DFT results

[r2SCAN+rVV10] K3Bi3SnS8 (R-3m): ρ = 4.45 g/cc, E_hull (compound itself excluded from the hull) = 12 meV/atom, cohesive energy of the solid = 3.42 eV per atom
[r²SCAN] half-Heusler HfCoSb (F-43m): ρ = 10.89 g/cc, E_hull (compound itself excluded from the hull) = -258 meV/atom, cohesive energy of the solid = 5.24 eV per atom